rev-vdW-DF2 gives La1 Pb2 Pd1 Si1 (space group I4mm, no. 107) a formation energy of -0.32 eV/atom.
HSE06 predicts that Bi1 Cs2 Li4 Sb1 (space group Pmm2, no. 25) has a formation energy of -0.62 eV/atom.
PBEsol gives V2 Zn1 Zr3 (space group P4/mmm, no. 123) (remark: not the ground state; doubtful) a formation energy of 0.04 eV/atom.
PBEsol gives As4 Be1 Mg1 Si2 (space group I-4, no. 82) a formation energy of -0.20 eV/atom.
LDA predicts that As1 Ga2 In1 Sb2 (space group Cm, no. 8) has a formation energy of -0.16 eV/atom.
r²SCAN gives Cu3 O6 Sc2 Y1 (space group C2/m, no. 12) a formation energy of -2.59 eV/atom.
r²SCAN predicts that Au2 In1 Ni1 (space group P4/mmm, no. 123) has a formation energy of -0.07 eV/atom.
MS-PBEl gives Cd2 Sn2 Te5 Zn1 (space group R3m, no. 160) (remark: doubtful: it includes the strain energy of another functional's geometry) a formation energy of -0.23 eV/atom.
WC predicts that Ag1 Mo7 (space group P4/mmm, no. 123) (remark: doubtful: it includes the strain energy of another functional's geometry) has a formation energy of 0.24 eV/atom.
TM predicts that SrRhNiGa2 (space group I-4m2) has a formation energy of -0.49 eV/atom.
PET-OMAD-S (machine-learned potential) gives Ba1 Ge2 Ir2 La1 (space group P4mm, no. 99) a formation energy of -0.67 eV/atom.
AM05 predicts that ordered Mg0.4Zn0.6Se (space group R3m, no. 160) (remark: doubtful: it includes the strain energy of another functional's geometry) has a formation energy of -0.86 eV/atom.
optB86b-vdW predicts that ZrTaSi (space group I4/mmm) has a formation energy of -0.72 eV/atom.
rVV10 gives W2OF8 (space group C2/m) a formation energy of -2.56 eV/atom.
r²SCAN predicts that Zn5InTe (space group P4/mmm) has a formation energy of 0.11 eV/atom.
r²SCAN gives Au2 Cs1 F8 Li1 (space group Imm2, no. 44) a formation energy of -1.86 eV/atom.
rSCAN gives Na2ZnSiSe4 (space group I-4) (remark: doubtful: it includes the strain energy of another functional's geometry) a formation energy of -0.95 eV/atom.
LDA gives chalcopyrite magnesium silicon arsenide a formation energy of -0.30 eV/atom.
LDA gives MgZn2Se3 (space group Cmc21) (remark: doubtful: it includes the strain energy of another functional's geometry) a formation energy of -0.84 eV/atom.
rVV10 gives Br2 I1 La1 (space group Cmc21, no. 36) a formation energy of -2.20 eV/atom.
PET-OMat-S (machine-learned potential) predicts that ordered MgS0.5Se0.5 (space group I-42d, no. 122) has a formation energy of -1.33 eV/atom.
OFR2 gives Cu2 In1 Mn1 Se4 (space group I-42m, no. 121) (remark: doubtful: it includes the strain energy of another functional's geometry) a formation energy of -0.44 eV/atom.
LDA predicts that Cd4 N6 Nb1 Ta1 (space group C2, no. 5) has a formation energy of -0.38 eV/atom.
PBEsol gives B1 Br2 Mg1 O3 Tl1 Zn1 (space group R3, no. 146) a formation energy of -1.84 eV/atom.
r2SCAN+D3(BJ)-ATM predicts that K2 S1 Se3 Sn1 Th1 (space group Pm, no. 6) (remark: doubtful: it includes the strain energy of another functional's geometry) has a formation energy of -1.54 eV/atom.
PBEsol gives Al4 Ni3 Pt1 (space group Im-3m, no. 229) a formation energy of -0.72 eV/atom.
PBEsol gives ordered PdSi0.75Ge0.25 (space group Pm, no. 6) a formation energy of -0.59 eV/atom.
PBEsol predicts that cubic antiperovskite Sr3GeO has a formation energy of -1.47 eV/atom.
vdW-DF3-opt2 predicts that Al2 Pt1 Zr6 (space group P-62m, no. 189) has a formation energy of -0.50 eV/atom.
SevenNet-l3i5 (machine-learned potential) predicts that Ga1 Ge1 Na1 O4 (space group I-4, no. 82) has a formation energy of -1.81 eV/atom.
r2SCAN+SOC gives Bi3 Sc4 Te1 (space group Cmmm, no. 65) a formation energy of -0.96 eV/atom.
r2SCAN+rVV10 predicts that Al5 Ni1 Y1 (space group P4/mmm, no. 123) has a formation energy of -0.48 eV/atom.